formula; space group; system; method; remark; result
F_O-doped rutile-type GeO2 (P42/mnm) at 2.08% O-site occupancy (1.5×10^21 cm^-3); -; non-SOC calculation, ordered array of neutral impurities, host at its undoped r2SCAN lattice constants; HSE06 on r²SCAN geometries; not checked against measurements; Fermi energy EF above the conduction-band minimum (CBM) 1.323 eV
normal Hf–O bond near the HfO2/InAs interface on the In-terminated (001) face; -; 3.2 Å into the amorphous HfO2 from interface 1, the upper cation-terminated (001) face of InAs against HfO2, total charge 0, reaction: among the atoms of Hf-O + H2, a step that breaks In-O, In-O, O-Hf, O-Hf, Hf-O and H-H and forms In-O, In-H, O-Hf, O-H, O-Hf, Hf-O and Hf-O; r2SCAN; "one path at one site in one model; a more direct path may be much lower; not checked against measurements"; apparent activation energy relative to the separated neutral site and gas-phase H2 1.14 eV
MoC; #187; interstitial Ga atom (Ga_i); optB86b-vdW on r²SCAN geometries; not checked against measurements; heat of solution of Ga from bulk gallium 7.08 eV
interstitial O near the interface of GeO2 on Ge(001); -; 1.2 Å into the Ge from interface 1, bonded to 2 Ge at charge 0, bonded to 2 Ge at charge -2; r2SCAN; "one site in one model; shallow levels aren't counted"; stable defect charge state q from VBM to CBM of Ge 0.00 e